First-principles data

1. C54 titanium digermanide(010) surface (Fddd), film thickness 10.7 Å: PBEsol mean density of states in a window of roughly ±0.2 eV centred on EF 0.533 states/eV per atom
2. karrooite (magnesium dititanate), ruthenium substituting for titanium (RuTi), 1 of 12 replaced: r2SCAN theoretical HOMO-LUMO gap 0.897 eV
3. In₂Rb₂As₂O(010) surface (C2/m), film thickness 10.7 Å: BEEF-vdW theoretical Eg (direct) 0.702 eV
4. In5AsSb4 (I-4), (100) surface, 15.2 Å film: r2SCAN ⟨dNN⟩ 2.781 Å, slab thickness d between the centres of the outermost atoms 14.18 Å, shortest interatomic distance 2.657 Å